Task: estimate the LDA result for Al2Ga3InN6 (space group C222, orthorhombic) (-2% biaxial strain parallel to (001)).
Answer: volume 11.3 Å³/atom

Task: estimate the GFN1-xTB (tight binding) result for Ni2PdCoSi4 (space group Pm, monoclinic).
Answer: volume 13.8 Å³/atom

Task: estimate the HSE06+D3 result for Ga2In4Se5S (space group P3m1, trigonal).
Answer: volume 27.7 Å³/atom

Q: What does PET-OMat-S (machine-learned potential) give for BiInCs2Br6 (space group Fm-3m, cubic) (+2% biaxial strain parallel to (001))?
A: The volume is 44.7 Å³/atom.